{"formula": "ScNb2C2", "sg": "R-3m", "xc": "DFT (PBEsol)", "heat of formation [eV per atom]": -0.59}
{"formula": "Cu3ZnBeO5", "sg": "Pmna", "xc": "r2SCAN+U", "magnetic moment per atom [μB/atom]": 0.00}
{"formula": "Cs4LiInSn3", "sg": "Cc", "xc": "r2SCAN meta-GGA", "mass per unit volume [g/cm^3]": 4.18, "signed distance to the hull of all other phases (positive above) [meV atom⁻¹]": -12, "cohesive energy per atom [eV per atom]": 2.20}
{"formula": "TaRu3B", "sg": "Pm-3m", "xc": "r2SCAN meta-GGA", "heat of formation [eV per atom]": -0.34}
{"formula": "SrCaCrTiO6", "sg": "P42/n", "xc": "r2SCAN+DMFT on the frontier bands at 600 K, paramagnetic", "computed paramagnetic-state energy gap from dynamical mean-field theory applied to the frontier bands [eV]": 1.2, "lasting local magnetic moment from dynamical mean-field theory for the frontier bands [Bohr magnetons]": 2}
{"formula": "Ca2SnS4(010) surface", "sg": "Pmn21", "xc": "r2SCAN+rVV10", "E_vac − E_VBM [eV]": 5.53}
{"formula": "Mg3ZrB6O14", "sg": "Cm", "xc": "HSE06 hybrid DFT", "computed smallest direct gap [eV]": 5.69}
{"formula": "D88 Zr5Si3", "xc": "r2SCAN meta-GGA", "heat of formation [eV per atom]": -0.87, "measured": "formation enthalpy = -613 kJ/mol"}
{"formula": "ZnSnS", "sg": "P21", "xc": "r2SCAN+rVV10", "heat of formation [eV per atom]": -0.59}
{"formula": "YMgSiH", "sg": "Pnma", "xc": "r2SCAN+rVV10", "magnetic moment per atom [μB/atom]": 0.00}
{"formula": "BaLa2MoO6", "sg": "P21", "xc": "r2SCAN meta-GGA", "largest site-resolved magnetic moment [Bohr magnetons]": 1.04, "μ_0M_s [T]": 0.00, "energy change from FM to the most stable non-FM ordering [meV per magnetic atom]": -2}
{"formula": "Sr4Nb5O15", "sg": "C2/m", "xc": "r2SCAN meta-GGA", "computed band gap [eV]": 0.00}